Computed values

Within DFT-PBE, orthorhombic MoWTa (Fmm2, No. 42) (uniaxial strain ε = +3% along [100]) is found to have a lattice constant a of 3.308 Å, a lattice constant b of 4.549 Å, a lattice constant c of 13.44 Å, a density of 15.14 g/cm³, a mean distance to the nearest neighbour of 2.756 Å and a shortest distance from Mo to its first shell of neighbours of 2.731 Å.
hexagonal CdScGe (P63mc, No. 186) was studied in DFT (r2SCAN), where its density of states within about 0.2 eV of the Fermi level equals 0.383 states/eV per atom.